First-principles data

1. F₆MnNa₂ [P3̄m1]: PBE+U average volume per atom 13.7 A^3/atom
2. Pb6SiO8 [P63mc]: DFT-r2SCAN (remark: doubtful) orientationally averaged effective hole mass (harmonic average) 2.568 m₀
3. Ge₂MgSc [Amm2]: PET-OMAD-S (machine-learned potential) average volume per atom 18.8 A^3/atom
4. ordered Ge₀.₇₅Si₀.₂₅O₂ [P2]: WC theoretical band gap 2.34 eV